r2SCAN+rVV10 predicts that Al0.75Sc0.25N:Zr with compensating cation vacancies, layered hexagonal with the layers fixed flat, cation-site fractions 6.25% Zr and 2.08% vacant (in-plane cell vectors of the wurtzite phase's (0001) plane scaled by 0% biaxial strain, one special quasi-random Al32Sc12Zr3N48 cell) (remark: not checked against measurements) has an energy difference from the wurtzite film, E − E_film(wurtzite) of 200.6 meV per formula unit.

DFT-LDA gives GaN, layered hexagonal, buckling suppressed by constraint, cation-site dopants Ca (16.7%) and Zr (16.7%) (in-plane cell vectors of the wurtzite phase's (0001) plane scaled by +2% biaxial strain, one special quasi-random Ga32Ca8Zr8N48 cell) (remark: not checked against measurements) an energy difference from the wurtzite film, E − E_film(wurtzite) of 228.0 meV per formula unit.